Computed values

| Formula | Theory | Remark | Result |
|---|---|---|---|
| a single Sn adatom on Cu(110) | DFT (PBEsol) | the same calculation in r2SCAN+rVV10 missed its lab check on barriers | hopping diffusion barrier in the easiest direction 0.262 eV; hopping diffusion barrier in the second easiest direction 1.274 eV; barrier for exchange with a surface atom 0.335 eV |
| a single W adatom on Mo(110) with Ge in a quarter of its top layer | DFT (PBEsol) | not checked against measurements; the added element's arrangement is assumed | hopping diffusion barrier in the easiest direction 1.057 eV; barrier for exchange with a surface atom 0.374 eV |
| a single Mg adatom on Si(100)-(2×1), with one Cl on each dimer atom | DFT (PBEsol) | the same calculation in r2SCAN+rVV10 missed its lab check on barriers; the adatom is metastable, as it's lower once it enters or rearranges the surface; it may sink or react before it hops | hopping diffusion barrier in the easiest direction 1.086 eV |